Computed values

| crystal | system | method | remark | result |
|---|---|---|---|---|
| otherwise H-covered Si(110) | reaction SiH3Cl(g) → SiH2Cl* + H* (dissociative adsorption) at two bonded surface atoms (bare Si and bare Si), 1.25 nm² cell | transition-state theory on HSE06-D3(BJ)//r²SCAN+rVV10 with a ωB97M-V cluster correction | r2SCAN+rVV10 missed its lab check on barriers | log10 of the rate constant in s⁻¹ from the adsorbed state at 800 °C 10.7; log10 of the rate constant in s⁻¹ from the adsorbed state at 1000 °C 10.9 |
| α-cristobalite SiO₂(101) with single silanols (one OH per surface Si) at 4.9 per nm² | reaction O-Zr(NMe2)3* + NH3 → O-Zr(NH2)(NMe2)2* + HNMe2 (co-reactant's ligand exchange; following O-H* + Zr(NMe2)4 → O-Zr(NMe2)3* + HNMe2; the grafted Zr is bonded to one O and one OH of the surface), in-plane supercell area 1.63 nm² | transition-state theory on rev-vdW-DF2//r²SCAN+rVV10 | r2SCAN+rVV10 missed its lab check on barriers; a barrierless path may exist; a lower path may exist | log10 of the rate constant in s⁻¹ from the adsorbed state at 300 °C 3.5; log10 of the rate constant in s⁻¹ from the adsorbed state at 400 °C 4.8 |
| Si0.5Ge0.5(100)-(2×1), with one H on each dimer atom | etch step (*GeH)(*Si)2SiF + HF(g) + H2O(g) → (*Si)2SiF2 + *GeH2 + H2O(g) (HF breaking the Si-Ge dimer bond, with H2O as the proton's relay), at the Si that starts bonded to F at 1.62, Si at 2.35, Si at 2.36 and Ge at 2.46 Å, whose 2.46 Å bond breaks, 1.22 nm² cell | transition-state theory on HSE06-D3(BJ)//r²SCAN+rVV10 | r2SCAN+rVV10 missed its lab check on barriers; one random arrangement of the alloy | log10 of the rate constant in s⁻¹ for reaction from the adsorbed state at 25 °C -3.2; log10 of the rate constant in s⁻¹ for reaction from the adsorbed state at 250 °C 2.8; log10 of the rate constant in s⁻¹ for reaction from the adsorbed state at 600 °C 5.9 |